[DFT (PBE)] NiCdZn2O4 [Amm2, #38]: electronic density of states near the Fermi level (within about 0.2 eV) = 0.275 states/eV per atom, spin polarization ratio near the Fermi energy = -94.29 %, largest single-site spin moment (m_max) = 1.558 μ_B
[DFT (PBEsol)] VNbCN [Pmm2, #25]: electronic density of states near the Fermi level (within about 0.2 eV) = 0.512 states/eV per atom
[DFT-LDA] SrCaRu2O6 [I-42m], +3% uniaxial strain along [100]: electronic density of states near the Fermi level (within about 0.2 eV) = 0.781 states/eV per atom, spin polarization ratio near the Fermi energy = -15.82 %, largest single-site spin moment (m_max) = 0.840 μ_B
[DFT (PBEsol)] ψ-Au3In2, +2% biaxial (0001) strain at constant perpendicular cell length: electronic density of states near the Fermi level (within about 0.2 eV) = 0.308 states/eV per atom